{"compound": "Ta2Pt9Ag", "space_group": "P4/mmm", "system": "neutral Ta vacancy, 24-atom cell, from the pure elements", "method": "MACE-MPA-0 (machine-learned potential)", "formation energy [eV]": 3.11}
{"compound": "Si3CGe2", "space_group": "No. 44", "system": "neutral C self-interstitial (C_i), 30-atom cell, μi = μi(pure element)", "method": "PBEsol", "formation energy [eV]": 1.75}